Calculated properties

With harmonic transition-state theory on RPBE//rev-vdW-DF2, we obtain for the reaction (Cp)* → cyclo[CCHCHCHCH]* + H* on Si-terminated PtSi(011) (axes b < a < c) (remark: no saddle, as the path falls straight to the products) a decadic logarithm of the forward rate coefficient in s⁻¹ at 200 °C of 2.0, a decadic logarithm of the forward rate coefficient in s⁻¹ at 300 °C of 4.1, a decadic logarithm of the forward rate coefficient in s⁻¹ at 400 °C of 5.5 and a base-10 logarithm of the per-site reverse rate constant in s⁻¹ at 300 °C and unit coverages of 0.4. Calculations on the surface reaction Si3H8_ad → SiH3SiHSiH3_ad + H_ad on Si-terminated MoSi2(112) (tetragonal phase) in the presence of 12.1 coadsorbed O per nm² (periodic surface cell of 1.24 square nanometres) with harmonic transition-state theory on rev-vdW-DF2 (remark: this method missed its lab check on clean surfaces' barriers; the surface itself rearranges; the layer has a lower arrangement that the search missed; may include a further rebuilding of the surface) yield a decadic logarithm of the forward rate coefficient in s⁻¹ at 200 °C of 0.0, a decadic logarithm of the forward rate coefficient in s⁻¹ at 300 °C of 2.2, a decadic logarithm of the forward rate coefficient in s⁻¹ at 400 °C of 3.8 and a base-10 logarithm of the per-site reverse rate constant in s⁻¹ at 300 °C and unit coverages of 0.6. Calculations on SiH* → H* + Si* on O-precovered Ru(0001) (11.8 O/nm²) (periodic surface cell of 1.02 square nanometres) with harmonic transition-state theory on rev-vdW-DF2 (remark: this method missed its lab check on clean surfaces' barriers; the barrier may be too high, as the path starts above the reactants' lowest state) yield a decadic logarithm of the forward rate coefficient in s⁻¹ at 200 °C of 7.5, a decadic logarithm of the forward rate coefficient in s⁻¹ at 300 °C of 8.5, a decadic logarithm of the forward rate coefficient in s⁻¹ at 400 °C of 9.3 and a base-10 logarithm of the per-site reverse rate constant in s⁻¹ at 300 °C and unit coverages of 11.6. With harmonic transition-state theory on rev-vdW-DF2, we obtain for PO* dissociation to O* and P* on the Ni/Si-terminated NiSi(111) surface (remark: this method missed its lab check on barriers; no saddle, as the path falls straight to the products) a decadic logarithm of the forward rate coefficient in s⁻¹ at 200 °C of 10.2, a decadic logarithm of the forward rate coefficient in s⁻¹ at 300 °C of 10.7, a decadic logarithm of the forward rate coefficient in s⁻¹ at 400 °C of 11.0 and a base-10 logarithm of the per-site reverse rate constant in s⁻¹ at 300 °C and unit coverages of 3.8. With harmonic transition-state theory on RPBE//rev-vdW-DF2, we obtain for CHNH2* → CHNH* + H* on Mo(110) a decadic logarithm of the forward rate coefficient in s⁻¹ at 200 °C of 6.0, a decadic logarithm of the forward rate coefficient in s⁻¹ at 300 °C of 7.3, a decadic logarithm of the forward rate coefficient in s⁻¹ at 400 °C of 8.2 and a base-10 logarithm of the per-site reverse rate constant in s⁻¹ at 300 °C and unit coverages of -2.8. With harmonic transition-state theory on r2SCAN+rVV10//rev-vdW-DF2, we obtain for the reaction CH3CH2CH2CH* → CH3CH2CH2C* + H* on Ni(111) (remark: the same calculation in rev-vdW-DF2 missed its lab check on barriers) a decadic logarithm of the forward rate coefficient in s⁻¹ at 200 °C of 11.6, a decadic logarithm of the forward rate coefficient in s⁻¹ at 300 °C of 11.9, a decadic logarithm of the forward rate coefficient in s⁻¹ at 400 °C of 12.2 and a base-10 logarithm of the per-site reverse rate constant in s⁻¹ at 300 °C and unit coverages of 6.7. Calculations on the surface reaction Ti(NH3)I2(ads) → Ti(NH2)(HI)I(ads) on TiN(100) with N/Ti termination with harmonic transition-state theory on RPBE//rev-vdW-DF2 (remark: only an estimate, as no saddle converged) yield a decadic logarithm of the forward rate coefficient in s⁻¹ at 200 °C of 0.5, a decadic logarithm of the forward rate coefficient in s⁻¹ at 300 °C of 2.5, a decadic logarithm of the forward rate coefficient in s⁻¹ at 400 °C of 4.0 and a log₁₀ of the backward rate constant kb (s⁻¹) at 300 °C of 12.4. With harmonic transition-state theory on r2SCAN+rVV10//rev-vdW-DF2, we obtain for SiH2OC(CH3)(CHC(CH3)(O))(a) → SiHOC(CH3)(CHC(CH3)(O))(a) + H(a) on cobalt(0001) (remark: the same calculation in rev-vdW-DF2 missed its lab check on barriers; the barrier may be far too high, as the path may not begin at the reactant's lowest pose) a decadic logarithm of the forward rate coefficient in s⁻¹ at 200 °C of 9.1, a decadic logarithm of the forward rate coefficient in s⁻¹ at 300 °C of 9.9, a decadic logarithm of the forward rate coefficient in s⁻¹ at 400 °C of 10.5 and a base-10 logarithm of the per-site reverse rate constant in s⁻¹ at 300 °C and unit coverages of 8.4. With harmonic transition-state theory on RPBE//rev-vdW-DF2, we obtain for C2H2(ads) → 2 CH(ads) on Ir(111) with 23.3 preadsorbed B atoms per nm² (periodic surface cell of 1.03 square nanometres) (remark: the surface itself rearranges; the layer rearranges into a higher form than its reference, and a lower one may exist; the saddle has no imaginary mode on a rigid slab; the search may have missed a lower arrangement of the layer) a decadic logarithm of the forward rate coefficient in s⁻¹ at 200 °C of -1.3, a decadic logarithm of the forward rate coefficient in s⁻¹ at 300 °C of 1.2 and a decadic logarithm of the forward rate coefficient in s⁻¹ at 400 °C of 3.0. With harmonic transition-state theory on r2SCAN+rVV10//rev-vdW-DF2, we obtain for the reaction vtms* → Si(CH3)2(CHCH2)* + CH3* on Al-terminated θ-CuAl2(001) (vtms: vinyltrimethylsilane, SiC5H12) (remark: the same calculation in rev-vdW-DF2 missed its lab check on barriers) a decadic logarithm of the forward rate coefficient in s⁻¹ at 200 °C of -7.8, a decadic logarithm of the forward rate coefficient in s⁻¹ at 300 °C of -4.2, a decadic logarithm of the forward rate coefficient in s⁻¹ at 400 °C of -1.7, a base-10 logarithm of the per-site reverse rate constant in s⁻¹ at 300 °C and unit coverages of -2.0 and a log10 of the reactive sticking coefficient at 300 °C of -7.7. With harmonic transition-state theory on RPBE//rev-vdW-DF2, we obtain for O atom transfer from adsorbed OSiO to the Si-terminated (112) surface of tetragonal WSi2, leaving SiO* (remark: the surface itself rearranges) a decadic logarithm of the forward rate coefficient in s⁻¹ at 200 °C of 2.6, a decadic logarithm of the forward rate coefficient in s⁻¹ at 300 °C of 4.5, a decadic logarithm of the forward rate coefficient in s⁻¹ at 400 °C of 5.7 and a base-10 logarithm of the per-site reverse rate constant in s⁻¹ at 300 °C and unit coverages of 10.6. Calculations on the reaction BO* → B* + O* on Si-terminated NiSi2(111) with harmonic transition-state theory on optB88-vdW//rev-vdW-DF2 (remark: the same calculation in rev-vdW-DF2 missed its lab check on barriers) yield a decadic logarithm of the forward rate coefficient in s⁻¹ at 200 °C of -9.8, a decadic logarithm of the forward rate coefficient in s⁻¹ at 300 °C of -5.8, a decadic logarithm of the forward rate coefficient in s⁻¹ at 400 °C of -3.0 and a base-10 logarithm of the per-site reverse rate constant in s⁻¹ at 300 °C and unit coverages of 8.3. Calculations on SiBr4* dissociation into SiBr3* and Br* on the Si-terminated C49-TiSi2(021) surface (a < c < b) with harmonic transition-state theory on r2SCAN+rVV10//rev-vdW-DF2 (remark: the same calculation in rev-vdW-DF2 missed its lab check on barriers) yield a decadic logarithm of the forward rate coefficient in s⁻¹ at 200 °C of 8.4, a decadic logarithm of the forward rate coefficient in s⁻¹ at 300 °C of 9.2, a decadic logarithm of the forward rate coefficient in s⁻¹ at 400 °C of 9.8, a base-10 logarithm of the per-site reverse rate constant in s⁻¹ at 300 °C and unit coverages of -4.3 and a log10 of the reactive sticking coefficient at 300 °C of -3.9. With harmonic transition-state theory on optB88-vdW//rev-vdW-DF2, we obtain for *MoOCl → *MoO + *Cl on Mo5Si3(110) (Si-terminated) (remark: the same calculation in rev-vdW-DF2 missed its lab check on barriers; no saddle, and the path may rise further) a decadic logarithm of the forward rate coefficient in s⁻¹ at 200 °C of 10.7, a decadic logarithm of the forward rate coefficient in s⁻¹ at 300 °C of 11.0, a decadic logarithm of the forward rate coefficient in s⁻¹ at 400 °C of 11.3 and a base-10 logarithm of the per-site reverse rate constant in s⁻¹ at 300 °C and unit coverages of 11.3. With harmonic transition-state theory on r2SCAN+rVV10//rev-vdW-DF2, we obtain for the elementary reaction Ta(CH3)(NH2)Cl2* + H* → Ta(NH2)Cl2* + CH4* on ε-TaN(10-11) with N termination (remark: the same calculation in rev-vdW-DF2 missed its lab check on barriers; a lower path, on which other bonds change too, may exist; a much lower path may exist) a log10(kf/s⁻¹) at 200 °C, per site at unit coverages of -6.3, a log10(kf/s⁻¹) at 300 °C, per site at unit coverages of -2.7, a log10(kf/s⁻¹) at 400 °C, per site at unit coverages of -0.3 and a base-10 logarithm of the per-site reverse rate constant in s⁻¹ at 300 °C and unit coverages of 0.7. With harmonic transition-state theory on r2SCAN+rVV10//rev-vdW-DF2, we obtain for the reaction Al(CH3CH(CH2)CH3)2* → Al(CH3CH(CH2)CH3)* + CH3CH(CH2)CH3* on Al-terminated RuAl(100) (remark: the same calculation in rev-vdW-DF2 missed its lab check on barriers) a decadic logarithm of the forward rate coefficient in s⁻¹ at 200 °C of 3.7, a decadic logarithm of the forward rate coefficient in s⁻¹ at 300 °C of 5.4, a decadic logarithm of the forward rate coefficient in s⁻¹ at 400 °C of 6.5 and a base-10 logarithm of the per-site reverse rate constant in s⁻¹ at 300 °C and unit coverages of 9.6. Calculations on the elementary step cyclo[CH2CH2CH2CHCH2CH2CHCH]* → 1,5-COD* + H* over Rh(111) (cod: 1,5-cyclooctadiene) with harmonic transition-state theory on optB88-vdW//rev-vdW-DF2 (remark: the same calculation in rev-vdW-DF2 missed its lab check on barriers) yield a decadic logarithm of the forward rate coefficient in s⁻¹ at 200 °C of 7.9, a decadic logarithm of the forward rate coefficient in s⁻¹ at 300 °C of 8.8, a decadic logarithm of the forward rate coefficient in s⁻¹ at 400 °C of 9.5 and a base-10 logarithm of the per-site reverse rate constant in s⁻¹ at 300 °C and unit coverages of 6.0. With harmonic transition-state theory on optB88-vdW//rev-vdW-DF2, we obtain for CH3N(C)CH2(ads) → CH3NC(ads) + CH2(ads) on mixed-terminated (Al/Co) CoAl(110) (remark: the same calculation in rev-vdW-DF2 missed its lab check on barriers; the program warned about an electronic state) a decadic logarithm of the forward rate coefficient in s⁻¹ at 200 °C of 4.1, a decadic logarithm of the forward rate coefficient in s⁻¹ at 300 °C of 5.7, a decadic logarithm of the forward rate coefficient in s⁻¹ at 400 °C of 6.9 and a base-10 logarithm of the per-site reverse rate constant in s⁻¹ at 300 °C and unit coverages of 1.6. With harmonic transition-state theory on rev-vdW-DF2, we obtain for Ir(CH2CHCH2)(CO)* → Ir(CO)* + CH2CHCH2* on Si-terminated IrSi(011) (b < a < c) (remark: this method missed its lab check on barriers) a decadic logarithm of the forward rate coefficient in s⁻¹ at 200 °C of 8.0, a decadic logarithm of the forward rate coefficient in s⁻¹ at 300 °C of 8.8, a decadic logarithm of the forward rate coefficient in s⁻¹ at 400 °C of 9.4 and a base-10 logarithm of the per-site reverse rate constant in s⁻¹ at 300 °C and unit coverages of 8.7. With harmonic transition-state theory on RPBE//rev-vdW-DF2, we obtain for the reaction Ir(C2H4)2(Cp)* → Ir(C2H4)(Cp)* + C2H4* on Al/Ir-terminated IrAl(110) (remark: only an estimate, as no saddle converged; the reactant is unbound in this method, so this means little) a decadic logarithm of the forward rate coefficient in s⁻¹ at 200 °C of -6.5, a decadic logarithm of the forward rate coefficient in s⁻¹ at 300 °C of -2.9 and a decadic logarithm of the forward rate coefficient in s⁻¹ at 400 °C of -0.3. With harmonic transition-state theory on rev-vdW-DF2, we obtain for the decomposition of adsorbed SiClN(C(CH3)(NCH3))(CH3) to adsorbed N,N'-dimethylacetamidinate and adsorbed SiCl over Si-terminated CoSi2(111) (Me-amd: N,N'-dimethylacetamidinate) (remark: this method missed its lab check on barriers) a decadic logarithm of the forward rate coefficient in s⁻¹ at 200 °C of 0.8, a decadic logarithm of the forward rate coefficient in s⁻¹ at 300 °C of 2.9, a decadic logarithm of the forward rate coefficient in s⁻¹ at 400 °C of 4.3 and a base-10 logarithm of the per-site reverse rate constant in s⁻¹ at 300 °C and unit coverages of 4.4. With harmonic transition-state theory on rev-vdW-DF2, we obtain for the reaction NiCl2* + SiI3* → NiCl* + SiClI3* on Ni-terminated δ-Ni2Si(100) (axes b < a < c) (remark: this method missed its lab check on barriers; the path may rise further; only an estimate, as no saddle converged; further bonds break past the saddle) a log10(kf/s⁻¹) at 200 °C, per site at unit coverages of -0.9, a log10(kf/s⁻¹) at 300 °C, per site at unit coverages of 1.6, a log10(kf/s⁻¹) at 400 °C, per site at unit coverages of 3.4 and a base-10 logarithm of the per-site reverse rate constant in s⁻¹ at 300 °C and unit coverages of 13.1. Calculations on the reaction NH* + O* → OH* + N* on Al/Rh-terminated RhAl(110) with harmonic transition-state theory on RPBE//rev-vdW-DF2 yield a log10(kf/s⁻¹) at 200 °C, per site at unit coverages of -8.3, a log10(kf/s⁻¹) at 300 °C, per site at unit coverages of -4.6, a log10(kf/s⁻¹) at 400 °C, per site at unit coverages of -2.0 and a base-10 logarithm of the per-site reverse rate constant in s⁻¹ at 300 °C and unit coverages of 4.6. With harmonic transition-state theory on rev-vdW-DF2, we obtain for WO2F2* → WOF2* + O* on W(110) (remark: this method missed its lab check on barriers) a decadic logarithm of the forward rate coefficient in s⁻¹ at 200 °C of 9.8, a decadic logarithm of the forward rate coefficient in s⁻¹ at 300 °C of 10.3, a decadic logarithm of the forward rate coefficient in s⁻¹ at 400 °C of 10.6, a base-10 logarithm of the per-site reverse rate constant in s⁻¹ at 300 °C and unit coverages of 5.6 and a log10 of the reactive sticking coefficient at 300 °C of 0.0.